(010)-oriented orthorhombic BaCuZn$_{2}$ surface [Cmcm] | r2SCAN | surface energy γ: 0.6 J/m^2
Fe5Co2 [R-3m], (21-37) surface | r2SCAN | surface energy γ: 2.9 J/m^2